compound; case; functional; remark; Ns↑ − Ns↓ in the atom's PAW sphere [electrons]; l = 1 projected spin population in the atom's PAW augmentation sphere [electrons]; spin-up minus spin-down d occupation in the atom's PAW sphere [electrons]
amorphous InGaZnO4 cooled from the melt at 3 K/ps; "In atom (neighbours O at 2.08, 2.10, 2.13, 2.23 and 2.25 Å; nearest metal Ga at 3.21 Å; 2.32 Å from the defect) at an O vacancy (charge +1; the missing O was bonded to 3 In; nearest metals In at 1.8 Å, In at 2.3 Å, In at 2.4 Å, Ga at 2.9 Å and Ga at 3.5 Å)"; r²SCAN; "a learned potential made the glass; it may ionize in a larger cell; this form is never the stable one in HSE06"; 0.010; 0.004; 0.004